DFT results

Formula, Case, Functional, Zr-Cl bond length (bond that breaks during the reaction) [angstrom], MBO of the Zr–Cl bond that breaks in the reaction, B-Br bond length (bond that breaks during the reaction) [angstrom], MBO of the B–Br bond that breaks in the reaction, Separation of the zirconium and bromine atoms between which the reaction forms a bond [angstrom], Mayer bond order of the new Zr–Br bond made by the reaction
transition state for the gas-phase ligand-exchange reaction ZrCl4 + BBr3 → ZrBrCl3 + BBr2Cl, reaction step 2 of 2 on the singlet potential energy surface, ωB97X-D3(BJ), 3.72, 0.06, 2.11, 0.78, 2.69, 0.64